When a surface W atom (bonded to H and 10 W, and to C and Hf of the adsorbate; 0.1 Å above the adsorbate-free surface's top heavy atom) beside reacted HfCp2Cl2 (split into C10H9ClHf (on W), H (on W) and Cl (on W)) on clean W(110) surface (coverage 0.88 per nm²) is calculated with PBEsol ΔSCF on r2SCAN+rVV10 geometries (remark: its lab check passed, but had no case like this; other products may be lower), the Fermi-referenced W 4f7/2 XPS binding energy calibrated to a single measured peak is 31.28 eV and the binding energy offset of the tungsten 4f7/2 photoemission peak from the substrate's own peak is -0.11 eV. When C54 TiSi2 [Fddd] is calculated with r2SCAN+rVV10//rev-vdW-DF2, the ΔHf(298 K), harmonic approximation is -0.561 eV/atom. We ran r2SCAN+rVV10 on a freestanding (01-12)-oriented α-Al₂O₃ (corundum structure, R-3c) film 8 cation layers thick (indexed on a 4.8 × 4.8 × 13.0 Å cell, with 3 H2O taken up on each face per 24 Å² cell) (remark: not checked against measurements; some molecules are loosely bound and turn easily; sensitive to the arrangement of H; the k-mesh can miss a band edge) and found that its VBM depth below the mean vacuum level of the two faces is 6.07 eV, its depth of the conduction band minimum below the vacuum level, averaged over both faces is 0.80 eV and its theoretical E_gap (counting any surface states) is 5.26 eV. We ran binary-encounter-Bethe (BEB) theory on Hartree-Fock orbitals with an ωB97M-V threshold on gaseous CF2=C=CF2 (name: tetrafluoroallene) (remark: not checked against measurements) and found that its total ionisation cross section σ_ion for 12 eV electrons is 0.188 Å², its total ionisation cross section σ_ion for 15 eV electrons is 0.719 Å², its total ionisation cross section σ_ion for 20 eV electrons is 1.51 Å², its total ionisation cross section σ_ion for 30 eV electrons is 3.75 Å², its total ionisation cross section σ_ion for 50 eV electrons is 6.53 Å² and its total ionisation cross section σ_ion for 70 eV electrons is 7.71 Å². We ran r2SCAN + Boltzmann transport with a constant mean free path on Li2Ga [Cmcm] (r2SCAN structure, axes c < a < b) (remark: not checked against measurements) and found that its [ρ(B) − ρ(0)]/ρ(0) (orbital, B ⊥ J, mean of three axes, Bλ = 100 T nm) is 1.1 %, its [ρ(B) − ρ(0)]/ρ(0) (orbital, B ⊥ J, mean of three axes, Bλ = 1000 T nm) is 22 %, its longitudinal orbital MR ratio [ρ(B) − ρ(0)]/ρ(0) at Bℓ = 100 T nm, three-axis mean is 0.19 % and its longitudinal orbital MR ratio [ρ(B) − ρ(0)]/ρ(0) at Bℓ = 1000 T nm, three-axis mean is 6.7 %. When a shorted MIM capacitor with a wurtzite Zn₀.₆₇Mg₀.₃₃O(0001) dielectric and Al(111) electrodes (8 cation planes thick, ordered alloy with zigzag chains of the rarer cation, fcc Al strained to fit the film, single domain, planes counted from the interface that the polarization points away from) is calculated with r2SCAN+rVV10 (remark: not checked against measurements; an electrode reconstructed; an interface reacted), the N(EF) in cation plane 7 is 0.036 per eV per cation and the N(EF) in cation plane 8 is 0.066 per eV per cation. We ran HSE on wurtzite-type Al₀.₇₅Sc₀.₂₅N with lutetium substituted on 4.17% of the cation sites (stress-free, one quasi-random Al34Sc12Lu2N48 cell) (remark: this method missed its lab check) and found that its theoretical E_gap (counting any defect levels) is 4.77 eV. When Ag on Si's site in beta-Si3N4 [P63/m] (net spin 1 μB at charge -2 and 0 μB at charge -3) is calculated with r²SCAN (remark: such values missed their lab check), the emission linewidth at 0 K for electron capture by the -2 charge state is 0.44 eV and the emission linewidth at 0 K for hole capture by the -3 charge state is 0.46 eV. When the W/W₅Si₃/W via interface, bcc (110) on both sides, with ≈10 Å of melt-quenched W₅Si₃ (mean of 3 small samples, listed from the bottom up, close-packed rows parallel) is calculated with r²SCAN (remark: this method missed its lab check; a learned potential made the glass; the film has at least partly crystallized; it has moments that may be an artifact), the rigid work of separation at the weakest rigid cut is 5.00 J/m^2 and the relaxed work of separation at the weakest rigid cut is 3.95 J/m^2. When an O atom (bonded to 2 In, 1 Ga and 1 Zn; 2.81 Å from the defect) at an O vacancy holding one H (charge +1; as H on metal; the missing O was bonded to 1 In, 1 Ga and 1 Zn; nearest metals Ga at 1.8 Å, In at 2.1 Å, Zn at 2.5 Å, Ga at 2.8 Å and Zn at 3.4 Å) in amorphous In-Ga-Zn oxide (In:Ga:Zn = 1:2:1) is calculated with LAK on r2SCAN geometries (remark: such values missed their lab check; a learned potential made the glass), the ¹⁷O quadrupolar coupling constant C_Q is -2.02 MHz. We ran harmonic transition-state theory on r2SCAN+rVV10//rev-vdW-DF2 on the reaction CH3Cl* → CH3* + Cl* on Ir(111) (remark: the same calculation in rev-vdW-DF2 missed its lab check on barriers; a stray imaginary mode, so a lower structure may lie near; the program warned about an electronic state) and found that its log10 kf(200 °C) in s⁻¹ is 2.7, its log10 kf(300 °C) in s⁻¹ is 4.5, its log10 kf(400 °C) in s⁻¹ is 5.9, its log10 of the backward rate constant in site⁻¹ s⁻¹ at 300 °C and unit coverages is -5.7 and its log10 of the reactive sticking probability at 300 °C is -4.6. We ran rev-vdW-DF2 on subsurface interstitial O under the Si-terminated tetragonal WSi2(112) surface (the most weakly bound atom of an adsorbed layer of 9.7 O atoms/nm² (8 per cell), with the others left on the surface, most stable site up to 2.15 Å deep) (remark: the layer reconstructs the surface, and other reconstructions may be lower; metastable, as a structure with another adatom moved lies lower) and found that its maximum displacement of a substrate atom due to all O atoms in the supercell is 1.44 angstrom and its lattice distortion energy of the host per cell, induced by all O atoms together is 5.04 eV. We ran r²SCAN on an O atom (neighbours Zn at 1.93 Å (which has 4 O), Zn at 2.09 Å (4 O), In at 2.14 Å (5 O), In at 2.17 Å (5 O); 2.39 Å from the defect) at interstitial H (charge 0; as H on metal; nearest metals Zn at 1.7 Å, Zn at 2.3 Å, Zn at 2.9 Å, Ga at 3.1 Å and In at 3.4 Å) in amorphous InGaZnO4 of low density (5.24 g/cm³) (remark: a learned potential made the glass; this form is never the stable one in HSE06) and found that its integrated s spin density within the atom's PAW sphere is 0.005 electrons and its p-projected spin density integrated over the atomic PAW sphere is 0.088 electrons. When an isolated 1.07 nm thick (111) slab of cubic NiAl [Pm-3m] (13 atomic layers, both faces Al-terminated, 300 K, current along [10-1]) is calculated with PBEsol on rescaled r2SCAN geometries (remark: not checked against measurements), the width-normalized ballistic conductance is 9.47 G₀/nm, the area-normalized ballistic conductance is 0.683 ×10¹⁵ S/m², the ballistic conductance per area normalized to the bulk value is 0.663 and the electrical conductivity normalized to the bulk value for the same constant relaxation time is 0.676. When the reaction SiBr3N(CH3)2* → SiBr2N(CH3)2* + Br* on Si-terminated TiSi(210) (axes b < c < a) is calculated with harmonic transition-state theory on r2SCAN+rVV10//rev-vdW-DF2 (remark: the same calculation in rev-vdW-DF2 missed its lab check on barriers; the saddle is mainly another motion than the bond's breaking), the log10 kf(200 °C) in s⁻¹ is 7.7, the log10 kf(300 °C) in s⁻¹ is 8.3, the log10 kf(400 °C) in s⁻¹ is 8.7, the log10 of the backward rate constant in site⁻¹ s⁻¹ at 300 °C and unit coverages is -5.9 and the log10 of the reactive sticking probability at 300 °C is -0.9. When orthorhombic V₃B₄ [Immm] is calculated with TASK (remark: not checked against measurements), the resistivity–mean free path product for transport along a, constant-λ approximation is 8.07 ×10⁻¹⁶ Ω m², the (ρ₀λ)_b, constant mean free path is 10.2 ×10⁻¹⁶ Ω m², the product of bulk resistivity and electron mean free path for current along c, with constant mean free path is 10.5 ×10⁻¹⁶ Ω m² and the directionally averaged resistivity–mean free path product, constant-λ approximation is 9.44 ×10⁻¹⁶ Ω m². We ran r2SCAN+rVV10//rev-vdW-DF2 on the fragmentation of surface-bound Mo(HI)N into surface-bound MoN and HI on the (001) face of beta-Mo₂N terminated by molybdenum and nitrogen (remark: this method puts whole depositions too far uphill) and found that its ΔrE for separately adsorbed species is 0.31 eV. When Hf₀.₅Zr₀.₅O₂ (polar orthorhombic Pca2₁) doped with Gd on 6.25% of the cation sublattice and charge-balanced by vacancies on 1.56% of O sites ((111) film at +2% biaxial strain, one quasi-random Hf15Zr15Gd2O63 cell) is calculated with LDA (remark: not checked against measurements), the cell parameter a is 5.249 angstrom, the unit-cell edge b is 5.059 angstrom and the lattice parameter c is 5.079 angstrom. We ran r²SCAN on the C vacancy next to an As atom occupying a Si lattice site in 4H-SiC (on the hexagonal site of Si and the quasi-cubic site of C, net spin 1 μB at charge 0 and 0 μB at charge -1) (remark: this method missed its lab check) and found that its acceptor ionization energy (0/-) is 2.03 eV and its (0/-) CTL below the CBM is 0.58 eV. We ran LAK on r2SCAN geometries on an O atom (bonded to 4 Ga; 2.56 Å from the defect) at an O vacancy (charge +2; the missing O was bonded to 1 In and 2 Ga; nearest metals Ga at 2.1 Å, Ga at 2.3 Å, Ga at 2.5 Å, In at 2.9 Å and Ga at 2.9 Å) in a-In–Ga–Zn–O with cation ratio In:Ga:Zn = 1:4:1 (remark: such values missed their lab check; a learned potential made the glass) and found that its ¹⁷O quadrupolar coupling constant C_Q is -2.14 MHz. When Zn diffusing by the vacancy mechanism in hexagonal TaSi₂ [P6₂22] (on Si's site, paired with a vacancy of Si) is calculated with RPBE on r2SCAN geometries (remark: not checked against measurements; activation energies built on it missed their lab check), the migration barrier within the (001) plane is 0.73 eV, the Em (3D), upper bound is 0.77 eV and the highest saddle-point energy for solute jumps, relative to the most stable solute–vacancy pair is 0.73 eV. When a peroxide-type STH defect (q = +2) in a-InGaZnO (In/Ga/Zn = 1/1/4) (charge +2, as a peroxide ion, with O bonded to Ga at 1.91 Å, Zn at 2.04 Å, and O bonded to Zn at 2.13 Å, Zn at 2.21 Å, In at 2.25 Å) is calculated with r²SCAN (remark: a learned potential made the glass; the holes would rather be in the valence band), the length of the O-O bond is 1.498 angstrom, the highest harmonic wavenumber of the defect with the host atoms frozen is 835 cm⁻¹ and the Bader charge averaged over those O atoms is -0.71 e. When the gas-phase reaction cyclo[CH2CH2CH2CH2CH2CH2CHCH] → cyclo[CH2CH2CH2CH2CHCHCHCH] + H2 is calculated with transition-state theory on ωB97M-V//PBE0-D3(BJ) with Lindemann falloff (remark: this method missed its lab check on main-group rates), the log10(k/s⁻¹) at 300 °C and 100 Pa N₂ is -12.7. When 3-hexyne adsorbed on clean Pt(111) surface (1.07 nm² cell) is calculated with optB88-vdW//r2SCAN+rVV10 (remark: not checked against measurements; its electronic state is in doubt), the molecular adsorption energy (negative if bound) is -2.79 eV. We ran transition-state theory on r2SCAN+rVV10 on 3-hexyne adsorbed on O-terminated TiN(111) with 1 ML O on the sites of the next N layer and H on 1/3 of the O atoms (0.93 nm² cell) (remark: not checked against measurements) and found that its activation energy of non-dissociative desorption at 250 °C (Arrhenius) is 0.76 eV, its log10 of the frequency factor for molecular desorption in s⁻¹ at 250 °C is 17.3, its common logarithm of k_des in s⁻¹ for the molecularly adsorbed species leaving intact at 150 °C is 8.2, its common logarithm of k_des in s⁻¹ for the molecularly adsorbed species leaving intact at 250 °C is 9.9, its common logarithm of k_des in s⁻¹ for the molecularly adsorbed species leaving intact at 350 °C is 11.1 and its common logarithm of k_des in s⁻¹ for the molecularly adsorbed species leaving intact at 450 °C is 11.9. We ran r²SCAN on an ordered alloy with Sc on 1 of 4 Al sites in AlN [P63mc] (wurtzite structure, neutral Al3ScN4 cell of symmetry P3m1, Sc fills whole (0001) planes, in shear on (10-10) along [-12-10], other stresses relaxed) and found that its volume strain εV under 1.4% applied shear strain is 0.0 %, its volume strain εV under 3.5% applied shear strain is 0.0 %, its volume strain εV under 7% applied shear strain is -0.1 %, its volume strain εV under 10.5% applied shear strain is -0.4 %, its volume strain εV under 14% applied shear strain is -0.7 % and its volume strain εV under 17.5% applied shear strain is -1.3 %. We ran r²SCAN on monoclinic (P21/c) HfO₂ where La and Ge occupy 12.5% and 6.25% of the cation sites and compensating vacancies occupy 3.12% of the O sites (stress-free, one quasi-random Hf26La4Ge2O62 cell) (remark: not checked against measurements; the polar phase is strongly distorted; the monoclinic phase is strongly distorted) and found that its E − E_Pca2_1 is -0.2 meV per formula unit. When the process 1/2 Sn₂F₄ (solid) → SnF₂ (gas) (molecules joined by long bonds, space group C2/c, 4 formula units per primitive cell) is calculated with rev-vdW-DF2 (remark: this method missed its lab check on differences between like compounds), the ΔE_ZPE (gas minus crystal) is -1.7 kJ mol⁻¹. When the fcc Cu(111) / 7.5 F atoms per nm² / fcc Cu(111) junction (listed from the bottom up, close-packed rows parallel, the two leads twinned) is calculated with GGA-PBEsol (remark: the same calculation in r2SCAN missed its lab check; an idealized interface; the parted faces rebuild), the work of separation for the easiest cleavage plane is 1.47 J/m^2. When the O vacancy next to an Al atom occupying a Hf lattice site in monoclinic ordered Hf₀.₅Zr₀.₅O₂ [Pc] (polar orthorhombic phase, Hf and Zr in alternate (001) planes, charge +2, spin 1/2, on the O site with 2 Hf and 2 Zr at a mean 2.19 Å, about C1 symmetry, nucleus: Zr with 6 O at 2.01 to 2.23 Å, 3.22 Å from the atom with the most spin) is calculated with HSE, the ⁹¹Zr nuclear quadrupole coupling constant (NQCC) is -64.1 MHz, the quadrupolar asymmetry parameter ηQ is 0.51, the Voronoi spin population of the atom is -0.005 electrons, the PAW-sphere s spin population of the atom is -0.001 electrons and the d-projected spin magnetization within the atom's PAW sphere is -0.003 electrons. When a pair of neutral F and Zn atoms in vacuum (lowest electronic state found, head-on collision, by centre-of-mass energy) is calculated with scalar-relativistic ωB97M-V (remark: not checked against measurements), the classical turning point at 1000 eV is 0.4032 angstrom and the classical turning point at 3000 eV is 0.2608 angstrom. We ran B3LYP-D4/C-PCM with no outer waters on [In(C₁₀H₁₂N₂O₈)(OH)]²⁻(aq) (distorted capped trigonal prismatic, singlet, ligand bound by 2 amine N and 4 carboxyl O; ligand, in any protonation state: ethylenediaminetetraacetate) and found that its highest harmonic frequency is 3816 cm⁻¹.